Simulation summary

aqueous conversion of [Fe(C7H5O2)(H2O)5]²⁺ (octahedral, sextet, ligand bound by 1 carboxyl O) to [Fe(C7H5O2)(H2O)4]²⁺ (octahedral, sextet, ligand bound by 2 carboxyl O), balanced by liquid water; ligand, in any protonation state: benzoate by ωB97M-V/SMD//B3LYP-D4 with no outer waters (remark: not checked against measurements) → change in standard Gibbs free energy at 25 °C 9.9 kJ/mol
aqueous conversion of [Pb(H3SiO4)2(H2O)2] (distorted seesaw, singlet, ligand bound by 2 O, protonated at O ×6) to [Pb(H3SiO4)(H4SiO4)(OH)(H2O)] (seesaw, singlet, ligand bound by 1 O and 1 OH, protonated at O ×6 and coordinated O), balanced by liquid water; ligand, in any protonation state: silicate by LC-ωPBE-D3(BJ)/SMD//B3LYP-D4 with no outer waters (remark: not checked against measurements) → change in standard Gibbs free energy at 25 °C 7.5 kJ/mol
aqueous conversion of [Ni(NH3)3(H2O)3]³⁺ (octahedral, doublet) to [Ni(NH3)3(H2O)3]³⁺ (octahedral, quartet) by PBE0-D3(BJ)/SMD//B3LYP-D4 with no outer waters (remark: not checked against measurements) → change in standard Gibbs free energy at 25 °C 89.2 kJ/mol
aqueous conversion of [Co(C2H5O7P2)(H2O)3] (octahedral, quintet, ligand bound by 1 alcohol O and 2 phosphoryl O, protonated at phosphoryl O ×2) to [Co(C2H5O7P2)(H2O)3] (octahedral, singlet, ligand bound by 1 alcohol O and 2 phosphoryl O, protonated at phosphoryl O ×2), ligand, in any protonation state: 1-hydroxyethane-1,1-diphosphonate by r²SCAN-D4/SMD//B3LYP-D4 with no outer waters (remark: not checked against measurements; a ligand is largely a radical, so the oxidation state is only formal) → change in standard Gibbs free energy at 25 °C -15.1 kJ/mol
aqueous conversion of [Sn(C2H3N3)2(H2O)3]²⁺ (roughly square pyramidal, singlet, ligand bound by 2 ring N, protonated at ring N ×2) to [Sn(C2H3N3)2(H2O)]²⁺ (trigonal pyramidal, singlet, ligand bound by 2 ring N, protonated at ring N ×2), balanced by liquid water; ligand, in any protonation state: 1,2,4-triazole by ωB97M-V/SMD//B3LYP-D4 with no outer waters (remark: not checked against measurements) → change in standard Gibbs free energy at 25 °C -1.9 kJ/mol
aqueous conversion of [Ce(H2PO4)2(H2O)7]²⁺ (tricapped trigonal prismatic, singlet, ligand bound by 2 phosphoryl O, protonated at phosphoryl O ×4) to [Ce(H2PO4)2(H2O)6]²⁺ (square antiprismatic, singlet, ligand bound by 2 phosphoryl O, protonated at phosphoryl O ×4), balanced by liquid water; ligand, in any protonation state: phosphate by r²SCAN-D4/SMD//B3LYP-D4 with no outer waters (remark: not checked against measurements) → change in standard Gibbs free energy at 25 °C -5.8 kJ/mol
aqueous conversion of [WO(C4H4O6)(OH)(H2O)] (distorted square pyramidal, doublet, ligand bound by 1 alcohol O and 1 carboxyl O, protonated at alcohol O and carboxyl O) to [WO(C4H5O6)(OH)2(H2O)2] (octahedral, doublet, ligand bound by 1 carboxyl O, protonated at alcohol O ×2 and carboxyl O), balanced by liquid water; ligand, in any protonation state: L-tartrate by ωB97M-V/SMD//B3LYP-D4 with no outer waters (remark: not checked against measurements) → change in standard Gibbs free energy at 25 °C 4.4 kJ/mol
aqueous conversion of [Zn(H2PO4)3(H2O)3]⁻ (octahedral, singlet, ligand bound by 2 phosphoryl O and 1 phosphoryl OH, protonated at coordinated phosphoryl O and phosphoryl O ×5) to [Zn(H2PO4)3(H2O)2]⁻ (trigonal bipyramidal, singlet, ligand bound by 3 phosphoryl O, protonated at phosphoryl O ×6), balanced by liquid water; ligand, in any protonation state: phosphate by LC-ωPBE-D3(BJ)/SMD//B3LYP-D4 with no outer waters (remark: not checked against measurements) → change in standard Gibbs free energy at 25 °C 1.0 kJ/mol